According to TASK, the H interstitial at SiO$_{2}$/4H-SiC interfaces on the two polar faces (1.6 Å into the amorphous SiO2 from interface 1, the Si face, (0001), of 4H-SiC against SiO2, bonded to 1 O at charge +1, bonded to 1 Si at charge -1) (remark: one site in one model; a metastable level in HSE06; the H stays a proton, with its electrons on the stack's own atoms; its depth differs with its charge; the same calculation in HSE06 missed its lab check) has an ε(0/-1) − E$_{VBM}$, 4H-SiC of 1.00 eV.